Relaxed structures from a DFT study of Nb on Al's site in InAlP2 (P-4m2)

They can include metastable forms and reference structures, such as a clean host or a free molecule. Learned potentials proposed many of the starting structures, and made any amorphous part.

A periodic cell (Al11In12NbP24, charge -2, net moment 2 μB), relaxed in HSE06:
48
Lattice="-4.0164 -8.0328 -5.6938 4.0164 -8.0328 5.6938 -8.0328 4.0164 5.6938" pbc="T T T"
Al -6.09 -6.041 -2.863
Al -2.027 -10.032 -2.828
P -2.049 -12.056 -1.566
P -2.049 -8.037 -1.554
P -6.024 -4.04 -1.576
P -2.041 -4.011 -1.566
P -6.042 -8.027 -1.534
In -0.052 -12.075 -0.003
In -8.048 -8.02 0.014
In -4.018 -8.047 0.007
In -0.049 -8.041 -0.026
In -8.019 -4.037 -0.027
In -4.014 -4.005 -0.004
In -0.049 -3.99 -0.028
P -7.789 -1.998 1.438
P -0.124 -14.065 1.537
P -0.031 -10.05 1.531
P -4.027 -6.024 1.546
P -0.02 -6.015 1.514
P 0.002 -1.997 1.546
P -4.046 -10.051 1.575
P -8.042 -6.018 1.562
P -3.952 -2.005 1.566
Nb -9.935 -2.012 2.665
Al -2.025 -10.054 2.847
Al -2.011 -6.014 2.828
Al 1.969 -6.023 2.826
Al -6.045 -10.046 2.869
Al 1.961 -10.049 2.854
Al -6.024 -6.022 2.856
Al -5.934 -1.997 2.862
Al -1.975 -2 2.869
P -2.01 -8.021 4.108
P 1.961 -8.026 4.121
P -6.035 -4.012 4.147
P -2.022 -4.019 4.148
P -6.056 -12.051 4.161
P -6.051 -8.031 4.153
P -6.038 0.01 4.154
In -4.011 -8 5.664
In -0.029 -8.043 5.7
In 3.957 -8.02 5.688
In -4.033 -4.014 5.701
In -0.021 -4.016 5.709
P -4.056 -6.018 7.246
P -0.074 -6.029 7.241
P -4.033 -2.003 7.249
Al -2.057 -6.019 8.555

A periodic cell (Al11In12NbP24, charge -2, net moment 4 μB), relaxed in HSE06:
48
Lattice="-4.0164 -8.0328 -5.6938 4.0164 -8.0328 5.6938 -8.0328 4.0164 5.6938" pbc="T T T"
Al -6.071 -6.04 -2.879
Al -2.02 -10.025 -2.835
P -2.053 -12.048 -1.577
P -6.017 -4.047 -1.574
P -2.03 -8.062 -1.526
P -6.04 -8.025 -1.539
P -2.019 -3.994 -1.547
In -0.054 -12.082 -0.007
In -8.047 -8.019 0.013
In -4.013 -8.047 0.002
In -0.04 -8.036 -0.012
In -8.03 -4.011 -0.028
In -4.002 -3.999 -0.009
In -0.041 -3.985 -0.019
P -0.114 -14.068 1.512
P -0.028 -10.061 1.53
P -4.025 -6.021 1.542
P -0.013 -6.006 1.518
P -7.849 -1.996 1.455
P 0.018 -1.985 1.546
P -4.049 -10.055 1.574
P -8.033 -6.006 1.555
P -3.96 -2.003 1.575
Nb -9.976 -2.023 2.723
Al -2.02 -10.058 2.843
Al -2.005 -6.014 2.82
Al 1.968 -6.026 2.84
Al -5.97 -1.994 2.841
Al 1.957 -10.053 2.854
Al -6.05 -10.047 2.868
Al -6.022 -6.018 2.853
Al -1.966 -1.997 2.851
P -6.056 -8.03 4.149
P -2.003 -8.022 4.104
P 1.959 -8.034 4.121
P -6.037 -4.003 4.144
P -2.021 -4.013 4.141
P -6.058 -12.053 4.153
P -6.038 0.001 4.153
In -4.014 -8.022 5.663
In -0.027 -8.043 5.703
In 3.968 -8.014 5.685
In -4.034 -4.018 5.699
In -0.018 -4.023 5.704
P -4.061 -6.028 7.243
P -0.072 -6.029 7.251
P -4.04 -2.006 7.253
Al -2.061 -6.025 8.552

A periodic cell (Al11In12NbP24, charge -1, net moment 1 μB), relaxed in HSE06:
48
Lattice="-4.0164 -8.0328 -5.6938 4.0164 -8.0328 5.6938 -8.0328 4.0164 5.6938" pbc="T T T"
Al -6.069 -6.036 -2.883
Al -2.004 -10.041 -2.82
P -2.029 -12.061 -1.564
P -6.022 -4.037 -1.57
P -2.013 -8.061 -1.522
P -6.035 -8.029 -1.542
P -2.02 -3.99 -1.543
In -0.023 -12.055 -0.017
In -8.041 -8.019 0.006
In -4.013 -8.05 0.006
In -0.014 -8.043 0.003
In -8.012 -4.005 -0.006
In -4.012 -4.007 -0.005
In -0.031 -3.974 0
P -0.081 -14.059 1.501
P -0.012 -10.056 1.542
P -4.021 -6.024 1.54
P -0.001 -6.01 1.52
P -7.957 -1.997 1.515
P -4.041 -10.053 1.565
P -8.031 -6.012 1.551
P -3.983 -2.003 1.55
P 0.018 -1.985 1.564
Al -2.017 -10.051 2.842
Al -6.021 -6.02 2.85
Al -2.002 -6.013 2.824
Al 1.989 -6.023 2.834
Nb -10.047 -2.016 2.808
Al -5.987 -1.996 2.834
Al -1.986 -1.997 2.848
Al -6.042 -10.048 2.867
Al 1.98 -10.036 2.862
P -6.026 -8.03 4.149
P -2.002 -8.021 4.113
P 1.982 -8.022 4.119
P -6.03 -4.008 4.145
P -2.013 -4.011 4.14
P -6.034 -12.056 4.163
P -6.037 0.005 4.156
In -3.994 -8.03 5.684
In -0.008 -8.036 5.686
In 3.981 -8.032 5.679
In -4.024 -4.018 5.694
In -0.008 -4.019 5.696
P -4.043 -6.023 7.24
P -0.06 -6.03 7.236
P -4.025 -2.005 7.24
Al -2.048 -6.024 8.551

A periodic cell (Al11In12NbP24, charge -1, net moment 3 μB), relaxed in HSE06:
48
Lattice="-4.0164 -8.0328 -5.6938 4.0164 -8.0328 5.6938 -8.0328 4.0164 5.6938" pbc="T T T"
Al -6.112 -6.038 -2.863
Al -2.003 -10.046 -2.827
P -2.035 -12.06 -1.564
P -6.022 -4.035 -1.573
P -2.017 -8.075 -1.534
P -6.037 -8.032 -1.545
P -2.009 -3.968 -1.541
In -0.039 -12.058 -0.003
In -8.037 -8.02 0.01
In -4.012 -8.044 -0.013
In -0.017 -8.048 -0.019
In -8.003 -4 -0.001
In -4.006 -4.006 -0.015
In -0.017 -3.992 -0.015
P -0.172 -14.058 1.522
P -0.015 -10.049 1.546
P -4.019 -6.025 1.538
P 0 -6.02 1.517
P -7.87 -1.993 1.519
P -4.045 -10.047 1.562
P -8.025 -6.013 1.556
P -3.957 -2.006 1.557
P 0.028 -1.999 1.553
Nb -10.043 -2.007 2.733
Al -2.022 -10.053 2.84
Al -2.001 -6.016 2.821
Al 1.989 -6.025 2.833
Al -5.949 -1.993 2.845
Al -1.968 -1.999 2.846
Al -6.041 -10.047 2.868
Al 1.977 -10.03 2.861
Al -6.015 -6.024 2.854
P -2 -8.025 4.112
P 1.98 -8.02 4.13
P -6.021 -4.007 4.139
P -2.008 -4.014 4.136
P -6.044 -12.044 4.177
P -6.033 -8.035 4.162
P -6.027 0.008 4.153
In -3.99 -8.03 5.686
In -0.014 -8.036 5.702
In 3.971 -8.025 5.699
In -4.019 -4.02 5.691
In -0.01 -4.02 5.703
P -4.054 -6.02 7.243
P -0.092 -6.024 7.247
P -4.024 -2.009 7.242
Al -2.066 -6.014 8.56

A periodic cell (Al11In12NbP24, charge +2), relaxed in DD-RSH-CAM:
48
Lattice="-4.0164 -8.0328 -5.6938 4.0164 -8.0328 5.6938 -8.0328 4.0164 5.6938" pbc="T T T"
Al -6.086 -6.021 -2.802
Nb -2.01 -6.03 -2.837
P -2.01 -8.067 -1.563
P -6.03 -8.042 -1.565
P -6.027 -3.995 -1.552
P -2.019 -3.997 -1.563
P -2.014 -12.067 -1.547
In -4.074 -8.028 0.033
In -8.053 -4.065 -0.028
In -4.075 -4.026 0.049
P -4.011 -10.044 1.545
P -8.027 -6.029 1.55
P -4.01 -1.998 1.549
P -0.009 -14.056 1.575
P -0.018 -10.046 1.555
P -4.01 -6.03 1.564
P -0.006 -6.033 1.568
P -8.029 -1.997 1.574
P -0.016 -2.014 1.554
Al -6.026 -10.033 2.824
Al -2.025 -10.024 2.85
Al -10.04 -6.088 2.802
Al -6.022 -6.024 2.843
Al -2.011 -6.026 2.865
Al -5.97 -2.005 2.894
Al -2.016 -2.023 2.857
P -6.019 -12.035 4.118
P -6.019 -8.035 4.121
P -2.003 -8.036 4.149
P -6.014 -4.024 4.134
P -2.006 -4.02 4.138
P -6.021 0.016 4.135
P 2.002 -8.019 4.15
In -8.014 -7.982 5.647
In -4.024 -7.964 5.658
In -0.003 -8.021 5.703
In -7.974 -4.006 5.717
In -4.002 -4.005 5.691
In -0.008 -4.014 5.692
In -7.981 -0.021 5.724
In -4.013 -0.009 5.692
In -8.014 3.958 5.651
P -0.005 -6.015 7.244
P -4.018 -2.006 7.242
P -4.014 -6.012 7.252
Al -6.026 -5.966 8.5
Al -2.003 -6.018 8.536
Al -6.012 -2.011 8.532

A periodic cell (Al11In12NbP24, charge +1, net moment 1 μB), relaxed in DD-RSH-CAM:
48
Lattice="-4.0164 -8.0328 -5.6938 4.0164 -8.0328 5.6938 -8.0328 4.0164 5.6938" pbc="T T T"
Al -6.082 -6.026 -2.82
Nb -2.012 -6.028 -2.844
P -2.015 -12.069 -1.554
P -2.015 -8.093 -1.562
P -6.024 -8.04 -1.553
P -2.016 -3.96 -1.565
P -6.024 -4.006 -1.55
In -8.029 -8.034 0.003
In -4.042 -8.034 0.023
In -8.039 -4.028 -0.007
In -4.042 -4.02 0.028
P -0.018 -10.052 1.545
P -8.023 -6.022 1.55
P -0.003 -6.031 1.55
P -0.055 -14.055 1.565
P -4.019 -10.045 1.554
P -4.011 -6.028 1.559
P -7.982 -1.992 1.574
P -3.995 -2.003 1.552
P -0.003 -2.002 1.551
Al -6.029 -10.041 2.84
Al -2.019 -10.035 2.849
Al -10.036 -6.075 2.818
Al -6.019 -6.023 2.849
Al -2.005 -6.024 2.852
Al -5.969 -2.001 2.879
Al -1.999 -2.015 2.853
P -6.021 -12.042 4.138
P -6.018 -8.036 4.131
P -2.003 -8.033 4.138
P 1.997 -8.016 4.139
P -6.015 -4.019 4.141
P -2.003 -4.019 4.135
P -6.027 0.013 4.148
In -8.025 -8.015 5.662
In -4.014 -7.999 5.674
In -0.004 -8.026 5.701
In -8.007 -4.016 5.7
In -4.002 -4.013 5.692
In -0.005 -4.016 5.695
In -8.017 -0.004 5.711
P -4.019 -6.019 7.247
P -0.023 -6.019 7.246
P -4.017 -2.008 7.242
Al -6.035 -5.976 8.51
Al -2.017 -6.021 8.544
Al -6.02 -2.01 8.53
In -4.014 -4.038 11.36

A periodic cell (Al11In12NbP24, net moment 2 μB), relaxed in DD-RSH-CAM:
48
Lattice="-4.0164 -8.0328 -5.6938 4.0164 -8.0328 5.6938 -8.0328 4.0164 5.6938" pbc="T T T"
Al -6.067 -6.033 -2.858
Nb -2.007 -6.029 -2.842
P -2.019 -12.065 -1.562
P -6.024 -8.033 -1.552
P -6.016 -4.028 -1.569
P -2.01 -8.107 -1.515
P -2.013 -3.943 -1.521
In -8.03 -8.028 0.003
In -4.029 -8.048 0.02
In -8.015 -4.019 -0.012
In -4.029 -4.003 0.016
In 0.004 -3.996 0.016
P -0.073 -14.056 1.519
P -4.016 -6.024 1.549
P 0.003 -6.024 1.539
P -7.957 -2 1.524
P -4.028 -10.051 1.569
P -0.004 -10.057 1.557
P -8.027 -6.019 1.552
P -3.994 -1.998 1.562
P 0.012 -1.993 1.564
Al -2.012 -10.044 2.849
Al 2 -10.012 2.843
Al -10.032 -6.053 2.847
Al -6.019 -6.022 2.85
Al -2.001 -6.019 2.835
Al -6.033 -10.046 2.86
Al -5.985 -1.998 2.856
Al -1.991 -2.007 2.852
P -6.022 -8.031 4.14
P -2.002 -8.026 4.122
P 1.995 -8.018 4.13
P -6.021 -4.013 4.14
P -2.006 -4.017 4.135
P -6.03 0.009 4.149
P -6.026 -12.052 4.151
In -8.043 -8.027 5.673
In -4.002 -8.018 5.678
In -0.005 -8.031 5.692
In 4.002 -8.041 5.678
In -8.02 -4.033 5.706
In -4.011 -4.016 5.692
In -0.003 -4.015 5.695
P -4.026 -6.023 7.244
P -0.038 -6.023 7.242
P -4.016 -2.007 7.245
Al -2.028 -6.021 8.547
Al -6.027 -2.009 8.529

A periodic cell (Al11In12NbP24, charge -2, net moment 2 μB), relaxed in DD-RSH-CAM:
48
Lattice="-4.0164 -8.0328 -5.6938 4.0164 -8.0328 5.6938 -8.0328 4.0164 5.6938" pbc="T T T"
Al -6.092 -6.041 -2.863
Al -2.027 -10.036 -2.829
P -2.05 -12.057 -1.57
P -2.052 -8.043 -1.558
P -6.023 -4.041 -1.583
P -2.044 -4.005 -1.57
P -6.042 -8.027 -1.54
In -0.052 -12.076 -0.003
In -8.047 -8.02 0.014
In -4.02 -8.047 0.008
In -0.049 -8.041 -0.027
In -8.018 -4.037 -0.029
In -4.017 -4.005 -0.004
In -0.048 -3.99 -0.03
P -7.786 -1.998 1.443
P -0.123 -14.065 1.546
P -0.032 -10.049 1.535
P -0.02 -6.015 1.518
P 0.002 -1.998 1.55
P -4.046 -10.05 1.58
P -8.041 -6.017 1.567
P -4.027 -6.024 1.552
P -3.949 -2.006 1.571
Nb -9.933 -2.012 2.668
Al -2.025 -10.053 2.847
Al -2.01 -6.014 2.828
Al 1.97 -6.023 2.826
Al -6.045 -10.046 2.869
Al 1.96 -10.045 2.854
Al -6.024 -6.022 2.856
Al -5.931 -1.997 2.863
Al -1.973 -2 2.87
P -6.052 -8.031 4.147
P -2.009 -8.021 4.102
P 1.961 -8.024 4.116
P -6.035 -4.012 4.142
P -2.022 -4.019 4.143
P -6.037 0.01 4.148
P -6.057 -12.05 4.157
In -4.009 -7.999 5.662
In -0.031 -8.044 5.701
In 3.957 -8.018 5.689
In -4.032 -4.014 5.701
In -0.022 -4.016 5.71
P -0.077 -6.029 7.246
P -4.057 -6.019 7.251
P -4.032 -2.004 7.254
Al -2.058 -6.018 8.556

A periodic cell (Al11In12NbP24, charge -2, net moment 4 μB), relaxed in DD-RSH-CAM:
48
Lattice="-4.0164 -8.0328 -5.6938 4.0164 -8.0328 5.6938 -8.0328 4.0164 5.6938" pbc="T T T"
Al -6.077 -6.04 -2.877
Al -2.019 -10.031 -2.835
P -2.051 -12.052 -1.58
P -6.02 -4.046 -1.581
P -2.024 -3.99 -1.555
P -2.033 -8.067 -1.535
P -6.042 -8.027 -1.546
In -0.053 -12.08 -0.004
In -8.047 -8.019 0.013
In -4.016 -8.047 0.001
In -0.04 -8.037 -0.016
In -8.028 -4.014 -0.027
In -4.006 -4 -0.009
In -0.041 -3.987 -0.023
P -0.115 -14.067 1.524
P -0.028 -10.056 1.536
P -4.026 -6.022 1.546
P -0.014 -6.008 1.521
P -7.843 -1.995 1.461
P -4.05 -10.054 1.578
P -8.033 -6.008 1.563
P -3.958 -2.004 1.578
P 0.018 -1.991 1.551
Nb -9.972 -2.022 2.723
Al -2.022 -10.056 2.842
Al -2.006 -6.014 2.82
Al 1.968 -6.026 2.836
Al -5.963 -1.995 2.843
Al -6.051 -10.046 2.868
Al 1.958 -10.047 2.854
Al -6.021 -6.019 2.854
Al -1.965 -1.999 2.852
P -6.059 -12.051 4.15
P -6.055 -8.03 4.145
P -2.004 -8.022 4.097
P 1.96 -8.03 4.117
P -6.035 -4.004 4.138
P -2.02 -4.014 4.135
P -6.037 0.002 4.147
In -4.011 -8.018 5.663
In -0.029 -8.042 5.704
In 3.966 -8.016 5.688
In -4.032 -4.018 5.699
In -0.019 -4.022 5.705
P -4.059 -6.026 7.25
P -0.074 -6.028 7.256
P -4.039 -2.006 7.258
Al -2.06 -6.024 8.554

A periodic cell (Al11In12NbP24, charge -1, net moment 1 μB), relaxed in DD-RSH-CAM:
48
Lattice="-4.0164 -8.0328 -5.6938 4.0164 -8.0328 5.6938 -8.0328 4.0164 5.6938" pbc="T T T"
Al -6.071 -6.037 -2.878
Al -2.001 -10.039 -2.819
P -2.028 -12.059 -1.571
P -6.022 -4.037 -1.575
P -2.021 -8.055 -1.53
P -6.033 -8.032 -1.547
P -2.022 -3.991 -1.548
In -0.024 -12.053 -0.018
In -8.04 -8.021 0.005
In -4.014 -8.047 0.008
In -0.019 -8.046 0
In -8.009 -4.006 -0.003
In -4.011 -4.006 -0.003
In -0.032 -3.978 0
P -0.09 -14.06 1.501
P -4.021 -6.022 1.546
P -0.002 -6.013 1.525
P -7.956 -1.996 1.521
P -4.041 -10.052 1.57
P -0.01 -10.055 1.55
P -8.029 -6.016 1.556
P -3.982 -2.001 1.557
P 0.02 -1.988 1.568
Al -2.017 -10.052 2.843
Al -2.002 -6.014 2.825
Al 1.989 -6.021 2.835
Nb -10.052 -2.013 2.798
Al -5.985 -1.995 2.833
Al -1.984 -1.999 2.847
Al -6.042 -10.048 2.867
Al 1.984 -10.035 2.865
Al -6.02 -6.02 2.851
P -6.027 -8.03 4.143
P -2.004 -8.022 4.11
P 1.985 -8.019 4.115
P -6.03 -4.006 4.139
P -2.012 -4.013 4.134
P -6.03 -12.055 4.157
P -6.04 0.006 4.151
In -3.998 -8.029 5.684
In -0.007 -8.035 5.687
In 3.986 -8.035 5.677
In -4.023 -4.019 5.694
In -0.007 -4.019 5.696
P -4.041 -6.023 7.246
P -0.059 -6.029 7.242
P -4.026 -2.006 7.246
Al -2.046 -6.023 8.552

A periodic cell (Al11In12NbP24, charge -1, net moment 3 μB), relaxed in DD-RSH-CAM:
48
Lattice="-4.0164 -8.0328 -5.6938 4.0164 -8.0328 5.6938 -8.0328 4.0164 5.6938" pbc="T T T"
Al -6.116 -6.038 -2.864
Al -2.001 -10.047 -2.826
P -2.034 -12.062 -1.57
P -6.037 -8.033 -1.552
P -6.023 -4.035 -1.579
P -2.018 -8.077 -1.54
P -2.01 -3.967 -1.547
In -0.04 -12.058 -0.002
In -8.036 -8.019 0.009
In -4.012 -8.043 -0.013
In -0.018 -8.048 -0.02
In -8.003 -4.001 0
In -4.007 -4.007 -0.016
In -0.019 -3.992 -0.017
P -0.174 -14.057 1.53
P -4.019 -6.025 1.543
P 0 -6.02 1.52
P -7.866 -1.993 1.524
P -4.046 -10.046 1.568
P -0.016 -10.049 1.551
P -8.024 -6.014 1.563
P -3.954 -2.007 1.562
P 0.031 -1.999 1.558
Nb -10.042 -2.008 2.731
Al -2.022 -10.053 2.839
Al -2 -6.016 2.821
Al 1.988 -6.025 2.832
Al -5.945 -1.994 2.844
Al -1.965 -2.001 2.846
Al -6.043 -10.047 2.868
Al 1.976 -10.028 2.862
Al -6.014 -6.024 2.856
P -2.001 -8.025 4.106
P 1.98 -8.018 4.124
P -6.02 -4.007 4.135
P -2.007 -4.015 4.131
P -6.027 0.007 4.147
P -6.044 -12.043 4.174
P -6.033 -8.036 4.157
In -3.989 -8.029 5.687
In -0.014 -8.036 5.702
In 3.97 -8.025 5.7
In -4.018 -4.02 5.692
In -0.01 -4.02 5.703
P -4.056 -6.02 7.249
P -4.026 -2.008 7.247
P -0.096 -6.024 7.253
Al -2.069 -6.013 8.562
